Simulation summary

| Crystal | Symmetry | Case | Functional | Remark | Result |
|---|---|---|---|---|---|
| Hf3TiS2Se6 | C2/m | neutral Se-on-S antisite, 36-atom cell, from the pure elements | DFT-LDA | doubtful: it includes the strain energy of another functional's geometry | formation energy 0.58 eV |
| TiCo₄Au | #216 | substitutional vanadium impurity at the Ti site, site fraction 1/4 | PBEsol+DMFT | - | largest lasting moment of a d shell in the paramagnet 0.672 μB; largest instantaneous moment of a d shell 2.082 μB |
| CuF₃ (copper(III) fluoride) | #12 | nanosheet, 1-layer-thick film | HSE06+D3 | - | ionization energy 11.84 eV |
| Sc₄RhPd₂In | #166 | substitutional Au impurity at the Pd site, site fraction 1/8 | r2SCAN meta-GGA | - | lattice constant a 4.738 Å; lattice constant c 23.15 Å; mean distance from the doped site to its 14 nearest neighbours 3.122 Å; change in volume per atom 0.454 % |
| GaO (gallium monoxide) | #92 | (001) surface plane, 13.5 Å thin film | WC | - | work function 5.29 eV |
| NbNi(110) surface | #123 | 5.7 Å thin film | HSE06 hybrid DFT | - | work function 4.03 eV |
| Ta3NbS8 | R-3m | - | mBEEF | doubtful: it includes the strain energy of another functional's geometry | formation energy -1.01 eV per atom |
| Sr₃RhN₃(0001) surface | #176 | 10.5 Å thin film | HSE06 hybrid DFT | doubtful | electron affinity 2.78 eV |
| B20 ruthenium monosilicide | - | substitutional Cr impurity at the Ru site, site fraction 1/16 | PBEsol+SOC | - | net spin moment of the cell 1.997 μB; largest spin moment on one atom 1.781 μB; largest orbital moment on one atom, in size 0.035 μB |
| FrTl₂Cl₃(100) surface | #139 | 9.4 Å thin film | N12-SX | - | computed band gap 4.35 eV |
| TiWNiCu | P4mm | Fe substituting for Cu, 1 in 8 | DFT (PBEsol) | doubtful | net spin moment of the cell 0.000 μB |
| Sc₄Pd₂AgIn(101̄0) surface | #166 | 6.8 Å thin film | r2SCAN+rVV10 | - | work function 3.59 eV |